Calculated properties

formula & symmetry & case & method & remark & V/N [Å³ per atom] \\
\hline
potassium rubidium phosphide (KRb2P) & Fm-3m, No. 225 & - & MN15 & - & 35.6 \\
BaMgPd$_2$In$_2$ & P$\bar{3}$m1, no. 164 & - & r²SCAN & - & 24.7 \\
YAl2 & P6/mmm & -2% biaxial strain in the (0001) plane & r²SCAN & - & 20.6 \\
ZrNb$_3$C$_4$ & Pm$\bar{3}$m, no. 221 & - & r²SCAN & - & 11.7 \\
KF$_3$ & R$\bar{3}$m, no. 166 & - & PET-MAD-S 1.6 (machine-learned potential) & - & 14.7 \\
Zn5SSe3Te & Imm2 & - & r²SCAN & - & 23.2 \\
Al$_6$P$_5$As & P3m1, no. 156 & - & BEEF-vdW & - & 21.3 \\
SrCa3Li2 & P4mm & - & r²SCAN & - & 38.0 \\
Hf$_4$RuAlC$_2$ & P$\bar{6}$m2, no. 187 & - & r²SCAN & - & 15.8 \\
Sr$_5$TeS$_3$Se & Cm, no. 8 & - & SevenNet-0 (machine-learned potential) & - & 30.6 \\
Ba3TiSn2O9 & P-3m1 & - & r²SCAN & - & 13.6 \\
SrAl$_2$Y & Fm$\bar{3}$m, no. 225 & - & PET-OMat-S (machine-learned potential) & - & 26.6 \\
Mn$_2$Al$_3$ & I4/mmm, no. 139 & - & N12 & - & 12.4 \\
MgCdHg$_3$S$_5$ & R3m, no. 160 & - & PET-OMat-S (machine-learned potential) & - & 26.0 \\
Ta$_2$V$_3$Cu & R$\bar{3}$m, no. 166 & - & HSE & - & 14.5 \\
TiMoSSe$_3$ & P3m1, no. 156 & - & GFN1-xTB (tight binding) & doubtful: it relaxed to a cell whose proportions differ from the given one's by over 8% & 19.2 \\
HfTeSe & C2/m, no. 12 & 6 GPa & rVV10 & - & 25.2 \\
Ti$_2$PtS$_4$Se$_2$ & P3m1, no. 156 & - & rVV10 & - & 20.7 \\
Rb$_2$PdSe$_2$ & Immm, no. 71 & - & SevenNet-l3i5 (machine-learned potential) & - & 30.7 \\
OsRuSb$_4$ & P2/m, no. 10 & - & PET-MAD-S 1.6 (machine-learned potential) & - & 21.7 \\
Al$_4$CN$_2$O & I$\bar{4}$2m, no. 121 & - & r²SCAN & - & 10.8 \\
η-trimanganese dinitride & I4/mmm, no. 139 & - & HSE & - & 11.3 \\
PdPt & R-3m & - & HSE & - & 15.0 \\
YAuZn$_2$Ga & I$\bar{4}$m2, no. 119 & - & HSE & - & 18.9 \\